compound & space group & case & method & remark & result \\
\hline
rhombohedral SrB$_{2}$MnO$_{6}$ & R$\bar{3}$ & - & evGW0@r2SCAN & - & theoretical largest E$_{g}$ near the Fermi energy 4.776 eV; theoretical electronic gap between occupied and empty levels 4.776 eV \\
orthorhombic Sr$_{3}$PtAlIn$_{2}$Sn$_{2}$ & Amm2 & - & DFT (PBEsol) & - & volume per atom 25.8 Å^3/atom \\
monoclinic Cs$_{2}$H$_{4}$AsPO$_{8}$ & C2 & - & DFT (PBEsol) & doubtful & m$_{h}$* (harmonic average over directions) 5.386 mₑ \\
tetragonal ordered SrHf$_{0.5}$Zr$_{0.5}$O$_{3}$ & I4/m & - & DFT (PBEsol) & - & ΔE$_{f}$ -3.46 eV atom⁻¹ \\
tetragonal TaMn$_{2}$Ge & P4/mmm & Pb replacing Ta, 1 out of 8 & DFT-LDA & - & N(E) within ~0.4 eV of E$_{F}$ 0.941 states/eV per atom; net spin magnetization integrated over the cell 8.358 μB; maximum spin magnetic moment on a single atom 0.603 μB \\
monoclinic Cd$_{7}$SSe$_{2}$Te$_{4}$ & Cm & - & r2SCAN+rVV10 & - & theoretical largest E$_{g}$ near the Fermi energy 0.869 eV; theoretical electronic gap between occupied and empty levels 0.869 eV \\
In2S3 & R-3c & Na substituting for In, 1 in 12 & r2SCAN meta-GGA & - & net spin magnetization integrated over the cell 2.002 μB; maximum spin magnetic moment on a single atom 0.343 μB \\
cubic Co$_{2}$FeAl & Fm$\bar{3}$m & Sn replacing Al, 1 out of 8 & PET-OMat-S (machine-learned potential) & - & substitutional energy 1.51 eV \\